Calculated properties

NiCoO2 (R-3m), lattice parameters set to PtCoO2 values
functional: PBEsol
net spin moment: 0.12 Bohr magnetons per atom

half-Heusler TaIrSn
functional: PET-OMAD-S (machine-learned potential)
longitudinal sound velocity vl (polycrystalline): 4.505 km s⁻¹
transverse acoustic velocity vT in polycrystalline form: 2.117 km s⁻¹
Debye temperature from elastic constants: 263.4 K